{"compound": "wurtzite-structure ZnO with 16.7% of its cation sites occupied by Mg", "system": "film orientation (0001), +1% biaxial strain, single quasi-random Zn40Mg8O48 supercell, mono-domain", "method": "r2SCAN", "remark": "the same calculation in r2SCAN+rVV10 missed its lab check", "effective thin-film piezoelectric coefficient d33,f (substrate-clamped, along the surface normal) [pm/V]": 7.87}
{"compound": "polar Pca2₁ ZrO2 containing Lu on 6.25% of cation sites together with compensating O-site vacancies on 1.56% of O sites", "system": "(001)-oriented film, ε = +2% (biaxial), one Zr30Lu2O63 special quasirandom structure, monodomain, x1 along the long cell axis, x3 along P referenced to fluorite", "method": "LDA", "remark": "not checked against measurements", "effective thin-film piezoelectric coefficient d33,f (substrate-clamped, along the surface normal) [pm/V]": -6.15}
{"compound": "Al,Nb-codoped polar orthorhombic HfO2 (Pca2₁) with 12.5% Al and 12.5% Nb on the cation sites", "system": "mechanically free, single Hf24Al4Nb4O64 SQS, monodomain, long axis as 1, polarization as 3, sign of P taken from the fluorite reference", "method": "LDA", "remark": "not checked against measurements", "effective piezoelectric coefficient d33,f of a clamped film along c [pm/V]": -4.14}
{"compound": "polar orthorhombic (Pca21) HfO2 with Gd on 6.25% of the cation sites and compensating vacancies on 1.56% of the O sites", "system": "(001) film at 0% biaxial strain, one quasi-random Hf30Gd2O63 cell, single domain, axis 1 the long one and 3 along the polarization as counted from fluorite", "method": "PBEsol", "remark": "not checked against measurements", "effective thin-film piezoelectric coefficient d33,f (substrate-clamped, along the surface normal) [pm/V]": -3.58}